Computed values

Al replacing Cu at the Σ5 (310) symmetric tilt boundary about [001] in the θ phase CuAl$_{2}$, one antisite atom per 0.91 nm² / r2SCAN (remark: not checked against measurements) / energy change on moving the solute from a substitutional site in bulk CuAl$_{2}$ to the most stable segregation site: -0.03 eV
coincidence interface of B20 CoSi(001) with Ta-terminated WC-type TaN(0001), matched at 8:21 surface cells, rotated by 0°, TaN strained by -0.5% and -1.5% / PBEsol (remark: not checked against measurements; an idealized interface; the interface was relaxed in a higher electronic state; its electronic or magnetic state is unsure) / energy per unit area to cleave the CoSi just behind its interfacial layer: 3.52 J/m2